r2SCAN predicts that tetragonal LaNaO$_{6}$Sn$_{2}$ (I-42m) has a conduction-band effective mass of 0.33 m₀.
rVV10 gives monoclinic Ga$_{4}$STe$_{3}$ (Cm) a conduction-band effective mass of 0.31 m₀.
PBE+D3(BJ) gives a sheet of monoclinic BiS$_{3}$Sb (Cm) (1-layer) a conduction-band effective mass of 0.28 m₀.
PBE gives orthorhombic MoO$_{6}$W (Pmn2$_{1}$) a conduction-band effective mass of 0.76 m₀.
r2SCAN+rVV10 predicts that triclinic AlGa$_{2}$O$_{6}$Sc (P1) has a conduction-band effective mass of 0.37 m₀.
PBE predicts that a sheet of monoclinic PtS$_{3}$Se$_{3}$Sn$_{2}$ (Cm) (number of layers: 2) (remark: doubtful) has a conduction-band effective mass of 1.98 m₀.
AM05 predicts that HgZn4Se4Te (Imm2) has a conduction-band effective mass of 0.06 m₀.
PBE+D4 predicts that a sheet of δ-GaSe (P6$_{3}$mc) (1-layer) has a conduction-band effective mass of 0.16 m₀.
rev-vdW-DF2 gives a sheet of orthorhombic SSeSn$_{2}$ (Pmc2$_{1}$) (1-layer) a conduction-band effective mass of 0.18 m₀.
r2SCAN+rVV10 gives monoclinic In$_{4}$SSe$_{3}$ (Cm) a conduction-band effective mass of 0.12 m₀.
r2SCAN predicts that hexagonal AgC$_{2}$Na$_{3}$O$_{6}$ (P-6m2) has a conduction-band effective mass of 0.52 m₀.
LDA gives rhombohedral Bi$_{2}$GeS$_{8}$Sb$_{2}$Sn (R3m) a conduction-band effective mass of 0.25 m₀.